Calculated properties

Ca 2p3/2 in mayenite electride (C12A7:e-) was studied in HSE, where its binding energy E_B (E_F = 0) equals 345.73 eV.

Within r²SCAN+U, Bi2NiGeO6 (R3) (at 300 K) is found to have a lattice thermal conductivity along the a axis of 3.9 W/mK, a phonon thermal conductivity along b of 3.9 W/mK and a lattice thermal conductivity along the c axis of 4.0 W/mK.

ZnSc2F8 (C2/m) was studied in r²SCAN, where its Fröhlich α (electrons) equals 9.85 and its effective longitudinal optical phonon frequency equals 60 meV.

Within r²SCAN, Cu2HgSiS4 (Pmn2_1) is found to have a longitudinal e_max of 0.44 C m⁻², a largest longitudinal piezoelectric modulus d of 5.0 pC/N, a maximum shear piezoelectric coefficient d of 13.0 pC/N, a magnitude of d_h of 0.8 pC/N, a highest longitudinal piezoelectric coefficient g of 41.6 mV m/N and a maximum thickness-mode electromechanical coupling coefficient k_t² of 1.1 %.

Within r²SCAN, half-Heusler ZrCoSb is found to have a Zr RMS displacement per axis at 298 K of 0.062 Å, a Co RMS displacement per axis at 298 K of 0.064 Å and a Sb RMS displacement per axis at 298 K of 0.061 Å.

Within r²SCAN, BaAl(BO3)F2 (barium aluminum borate difluoride) (P6_3/m) is found to have a static k value of 9.

Bi4Te3S3 (R3m) (at 300 K) was studied in r²SCAN+rVV10, where its ω at 50% κ_ph accumulation equals 27 1/cm and its ω at 90% κ_ph accumulation equals 71 1/cm.

Within HSE06 with spin–orbit coupling, holes in ScAlCO (P63mc) is found to have a thermopower at 300 K for a doping level of 1e+18 cm⁻³ of 569 μV/K, a thermopower at 300 K for a doping level of 1e+19 cm⁻³ of 372 μV/K, a thermopower at 300 K for a doping level of 1e+20 cm⁻³ of 184 μV/K and a thermopower at 300 K for a doping level of 1e+21 cm⁻³ of 62 μV/K.